DFT results

W2MoS3Se3 (Cm, monoclinic), 2D sheet, 1 layer | PBE+D3(BJ) | formation energy -0.69 eV per atom
Sn3S2Se4 (C2/m, monoclinic), 2D sheet, 1 layer | DFT (r2SCAN) (remark: doubtful: it includes the strain energy of another functional's geometry) | formation energy -0.43 eV per atom
iridarsenite (iridium diarsenide) | DFT (r2SCAN) | formation energy -0.57 eV per atom
NaBiO2 (C2/c, monoclinic) | PBE+D3 (remark: doubtful: it includes the strain energy of another functional's geometry) | formation energy -1.42 eV per atom
Cd3MgZn2S4Se2 (P3m1, trigonal) | DFT-PBE | formation energy -0.78 eV per atom
6R-tantalum disulfide (R3m, rhombohedral) | PBE+D3(BJ) | formation energy -1.19 eV per atom; vs experiment: TaS2 (hexagonal): formation enthalpy -354 kJ/mol (298 K)
AlIn3Ga2Se6, 2D sheet | LAK (remark: doubtful: it includes the strain energy of another functional's geometry) | formation energy -0.70 eV per atom
TaNbO5 (P2/m, monoclinic) | DFT (r2SCAN) (remark: doubtful: it includes the strain energy of another functional's geometry) | formation energy -2.83 eV per atom